Crystal & Symmetry & Case & Functional & Remark & Result & lab value \\
\hline
cubic BaSnO₃ & #221 & S_O, doped with 16.7% sulfur & DFT (r2SCAN) & - & calculated largest spacing between adjacent energy levels near the Fermi level 0.748 eV; calculated highest occupied to lowest unoccupied eigenvalue gap 0.748 eV & undoped BaSnO3 (perovskite, Pm-3m): band gap = 3.1 eV \\
(100) Au3 Zr1 surface & #59 & thickness t = 7.2 Å & EAM (force field) & - & surface energy 0.99 J m⁻² & - \\
Co2 Cs1 Se2 & #139 & - & WC & - & density of states N(E) averaged over approximately EF ± 0.4 eV 0.930 states/eV per atom & - \\
Ag8 Ga4 Sr1 & #2 & Li_Ag (10-fold site), substitution level 1/16 & DFT (LDA) & doubtful: it includes the strain energy of another functional's geometry & substitution energy -0.56 eV & - \\
(110) Cu1 Ni1 V2 surface & #123 & thickness t = 7.0 Å & DFT (LDA) & doubtful: it includes the strain energy of another functional's geometry & surface energy 2.84 J m⁻² & - \\
(112̄0) B4 Ni1 surface & #166 & thickness t = 7.2 Å & DFT-PBEsol & - & density of states N(E) averaged over approximately EF ± 0.2 eV 0.183 states/eV per atom & - \\
(112̄0) Ga2 Sr1 Y1 Zn2 surface & #164 & thickness t = 4.4 Å & r2SCAN+SOC & - & WF 3.44 eV & - \\
As1 Ba2 O6 Sc1 & #225 & S_O, substitution level 1/24 & hybrid DFT (HSE06) & - & calculated largest spacing between adjacent energy levels near the Fermi level 3.656 eV; calculated highest occupied to lowest unoccupied eigenvalue gap 3.656 eV & - \\